[r2SCAN molecular dynamics] rearranged form of amorphous InGaZnO4 with OH, recoil ejection of Ga(OH) from the surface, Ga(OH) launched as a whole along the outward normal, its Ga having 3 bonds to surface O and lying 2.48 Å below the outermost atom, 1.16 nm² surface cell, T = 0 K (remark: not checked against measurements; may be off, as the trajectory didn't conserve energy well; a learned potential made the glass): kinetic energy left in the outward centre-of-mass motion of GaO(OH) once free of the surface, estimated for a recoil of 16.61 eV = 0.50 eV